Simulation summary

| crystal | method | height of Nb above the clean surface's top atoms [Å] | displacement of Nb from the lattice site [Å] | distance from Nb to the nearest Co [Å] | distance from Nb to the nearest Al [Å] | Bader charge of Nb [e] | largest displacement of a host atom [Å] |
|---|---|---|---|---|---|---|---|
| Nb in place of one Al atom 2.1 Å below the Al/Co-terminated CoAl(110) surface | rev-vdW-DF2 | -2.01 | 0.11 | 2.39 | 2.87 | 0.94 | 0.10 |